Computed values

crystal  system  theory  remark  mean length of the bonds involved in the stretch [Å]
SiO2(101) (α-cristobalite, 4.9 single silanols/nm²)  band of the O-H stretch of hydrogen-bonded OH bonded to Si (the lower in wavenumber of 2 such; one mode per cell) at the reacting site after the step O-H* + SiMe3(NC4H8) → O-SiMe2(NC4H8)* + CH4, slab model with a cell area of 1.6 nm²  DFT-PBEsol  the product may have lower forms  1.091